Simulation summary

When Sn₂BAs [Cmcm] is calculated with HSE06 hybrid DFT, the calculated VBM–CBM gap is 0.0 eV. When VSrF₆ [R-3m] (AFM, alternating (0001) planes) is calculated with DFT (PBEsol) (remark: doubtful: the gap is so narrow that the bands may be crossed or inverted), the calculated VBM–CBM gap is 0.1 eV. We ran HSE06 hybrid DFT on AuPt₄Mn₅ [P4/mmm] (AFM, alternating (100) planes) and found that its calculated VBM–CBM gap is 0.0 eV. When C12H16CdN2O8 [C2/m] (at 6 GPa) is calculated with mBEEF, the calculated VBM–CBM gap is 3.2 eV.